Simulation summary

When a surface Cu atom (bonded to 9 Cu, and to Ge of the adsorbate; level with the adsorbate-free surface's top heavy atom; one of 3 alike) beside reacted GeH2 (split into Ge (on Cu) and 2 × H (on Cu)) on bare Cu(111) (coverage 1.14 per nm²) is calculated with r2SCAN ΔSCF on r2SCAN+rVV10 geometries (remark: its lab check passed, but had no case like this; other products may be lower), the E$_B$(Cu 2p3/2) (E$_F$ = 0, calibrated to one experimental line) is 932.88 eV, the Cu 2p3/2 relative binding energy (substrate line set to zero) is 0.07 eV, the ΔBE_initial(Cu 2p3/2) vs. substrate peak is 0.16 eV and the core-hole screening contribution to the Cu 2p3/2 BE shift relative to the substrate signal is -0.09 eV. When sodium palladium hydride (Na$_2$PdH$_2$) in I4/mmm (structure optimized with r2SCAN) is calculated with HSE06 + Boltzmann transport with a constant mean free path (remark: the same calculation in r2SCAN missed its lab check; so anisotropic that a polycrystal's value can lie far from the mean), the apparent carrier conc. n$_{Hall}$ at 295 K (from magnitude of avg. R$_H$) is 0.0447 ×10²² cm⁻³ and the Hall-effect mobility at 295 K per nm of carrier mean free path is 13.1 cm²/Vs. When Mg-doped Pbcn HfO$_2$ (6.25 cat.% Mg) with compensating O vacancies on 3.12% of O sites (zero external stress, random alloy modelled by one Hf$_{30}$Mg$_2$O$_{62}$ SQS) is calculated with r2SCAN+rVV10 (remark: not checked against measurements), the energy relative to the polar orthorhombic Pca2_1 phase is 94.4 meV per formula unit. When a Zn atom (bonded to 5 O at 2.03 to 2.35 Å) in amorphous InGaZnO4 (defect-free, quenched sample 5) is calculated with HSE06 on r2SCAN geometries (remark: such values missed their lab check; a learned potential made the glass), the ⁶⁷Zn quadrupole coupling constant (C_Q) is -7.6 MHz.